We ran DFT (PBEsol) on Al₄ZnAs₄Te (R3m) and found that its electron effective mass m* is 0.34 mₑ. When In₂Au₄SbBi (Fmmm) is calculated with AM05 (remark: doubtful: it relaxed to a cell whose proportions differ from the given one's by over 8%), the E_form is 0.05 eV/atom. When Pt₃O₈ (R3̄) is calculated with DFT-LDA, the electronic DOS in a window of about ±0.4 eV centered on the Fermi energy is 0.607 states/eV per atom. When Y₂PrMg₅ (I4/mmm) is calculated with SOGGA, the magnetic moment is 0.32 μ_B/atom.